Computed values

We ran HSE06 on r2SCAN geometries on a Ga atom (bonded to 4 O; 3.14 Å from the defect) at an O vacancy (charge +2; the missing O was bonded to 3 In and 1 Zn; nearest metals Zn at 1.7 Å, In at 2.2 Å, In at 2.3 Å, Ga at 3.1 Å and Ga at 3.3 Å) in amorphous InGaZnO4 (remark: such values missed their lab check; a learned potential made the glass; includes a lasting rearrangement of the glass) and found that its C_Q (e²qQ/h) of ⁷¹Ga is 11.1 MHz.